DFT results

When the product complex of the vapor-phase ligand redistribution MoO$_2$F$_2$ + Zn(C$_2$H$_5$)$_2$ → MoO$_2$(C$_2$H$_5$)F + Zn(C$_2$H$_5$)F (2S+1 = 1) is calculated with PBE0-D3(BJ)//ωB97X-D3(BJ) (remark: not checked against measurements), the enthalpy minus the summed enthalpies of the isolated reactants, all at 298 K is -87.3 kJ/mol.
We ran PW6B95-D3(BJ)//ωB97X-D3(BJ) on the reactant-side complex on the gas-phase abstraction pathway from TiF$_4$ + H to TiF$_3$ + HF (doublet state) (remark: not checked against measurements) and found that its enthalpy minus the summed enthalpies of the isolated reactants, all at 298 K is -0.7 kJ/mol.